First-principles data

Task: estimate the DD-RSH-CAM result for Ti-site Ca (Ca$_\text{Ti}$) in PZT 50/50 (R3m) (remark: this charge state isn't settled).
Answer: shortest Ca–O bond length, q = +2 2.17 Å, magnitude of the Ca displacement from its lattice site for defect charge +2 0.08 Å, shortest Ca–O bond length, q = -2 2.17 Å and magnitude of the Ca displacement from its lattice site for defect charge -2 0.01 Å